Computed values

## zinc blende ZnO with La on 4.17% of the cation sites and compensating vacancies on 2.08% of the cation sites, stress-free, one quasi-random Zn45La2O48 cell
r²SCAN+rVV10 results
remark: not checked against measurements
unit-cell edge length a: 4.558 Å

## layered hexagonal phase of Al0.75Sc0.25N with zirconium on 6.25% of the cation sites and a compensating cation-vacancy concentration of 2.08% of those sites, constrained to stay flat, on a wurtzite-phase (0001) template at +2% epitaxial strain, single quasirandom Al32Sc12Zr3N48 supercell
r²SCAN+rVV10 results
remark: not checked against measurements
unit-cell edge length a: 3.341 Å
c-axis lattice constant: 4.411 Å

## sphalerite-type Al0.67Sc0.33N with Zn and Si occupying 2.08% and 2.08% of the cation sublattice, respectively, no applied stress, one SQS realization with cell contents Al30Sc16SiZnN48
r²SCAN+rVV10 results
remark: not checked against measurements
unit-cell edge length a: 4.530 Å

## NaCl-type AlN with Dy substituting 25% of the cations, no applied stress, one SQS realization with cell contents Al36Dy12N48
PBEsol results
remark: not checked against measurements
unit-cell edge length a: 4.336 Å

## sphalerite-type ZnO with Li and B occupying 25% and 25% of the cation sublattice, respectively, no applied stress, one SQS realization with cell contents Zn24Li12B12O48
r²SCAN+rVV10 results
remark: not checked against measurements
unit-cell edge length a: 4.297 Å

## Na-In co-doped wurtzite ZnO with 25% Na and 25% In on the cation sites, no applied stress, one SQS realization with cell contents Zn24Na12In12O48
LDA results
remark: not checked against measurements
unit-cell edge length a: 3.391 Å
c-axis lattice constant: 5.116 Å

## sphalerite-type GaN with Be and Ge occupying 4.17% and 4.17% of the cation sublattice, respectively, no applied stress, one SQS realization with cell contents Ga44Be2Ge2N48
PBEsol results
remark: not checked against measurements
unit-cell edge length a: 4.476 Å

## perovskite BaTiO3 with 3 Ba replaced by La and 3 Ti by Al in a supercell of 8 formula units, solid solution modeled by a single SQS, zero applied stress, Cm space group, a ≤ b ≤ c in pseudocubic notation
PBEsol results
remark: not checked against measurements
unit-cell edge length a: 3.896 Å
unit-cell dimension b: 3.910 Å
c lattice parameter: 3.910 Å
formula unit volume Vfu: 59.56 Å^3
mean octahedron–anion–octahedron bond angle: 175.7 degrees